Computed values

## CoV2S6 in C2/m, no. 12
r2SCAN+D3(BJ) results
ΔHf: -0.83 eV per atom

## ZrAgAl in Imma, no. 74
PBEsol results
ΔHf: -0.33 eV per atom

## ZnSnCl6 in P-3, no. 147
HSE06 results
ΔHf: -0.99 eV per atom

## PbIn2SnO6 in R-3
HSE06 results
remark: doubtful: it includes the strain energy of another functional's geometry
ΔHf: -1.50 eV per atom

## MoCoSi in Pnma
mBEEF results
remark: doubtful: it includes the strain energy of another functional's geometry
ΔHf: -0.42 eV per atom

## Li4MnNiGe2S8 in Amm2
PET-OMat-S (machine-learned potential) results
ΔHf: -0.76 eV per atom

## Au2PdSn4 in R-3m, no. 166
MS-PBEl results
remark: doubtful: it includes the strain energy of another functional's geometry
ΔHf: -0.31 eV per atom

## Na2Ga2SeTe3 in Fmm2, no. 42
LDA results
remark: doubtful: it includes the strain energy of another functional's geometry
ΔHf: -0.64 eV per atom

## Zn3Cd5Se4Te4 in Cm, no. 8
LDA results
remark: doubtful: it includes the strain energy of another functional's geometry
ΔHf: -0.41 eV per atom

## Cd2Hg2S2SeTe in Amm2
LDA results
remark: doubtful: it includes the strain energy of another functional's geometry
ΔHf: -0.36 eV per atom

## VGa12 in Im-3, no. 204
PET-OMat-S (machine-learned potential) results
ΔHf: -0.03 eV per atom

## Ti2WS2Se4 in P3m1, no. 156
SOGGA11 results
remark: doubtful: it includes the strain energy of another functional's geometry
ΔHf: -0.87 eV per atom